| formula | symmetry | system | theory | strain energy E_s [meV/atom] | half-trace of the in-plane stress tensor (compression negative) [GPa] |
|---|---|---|---|---|---|
| tetragonal Al2 Ga1 In1 N4 | I-42m | (001) in-plane biaxial strain of -2.4% | DFT (PBEsol) | 10.59 | -5.973 |